Computed values

## zincite (zinc oxide), sulfur substitutional on oxygen next to a silver substitutional on zinc, charge 0, spin 1/2, about C3v symmetry, nucleus: Zn with 4 O at 1.95 to 2.01 Å, 2.95 Å from the atom with the most spin, mean of 3 alike
PBEsol on HSE06 geometries results
remark: the isotropic part lacks core polarization
isotropic part of the zinc-67 hyperfine coupling: -3.17 MHz
Zn-67 anisotropic HFCC A_dip (A∥ = A_iso + 2A_dip): 0.50 MHz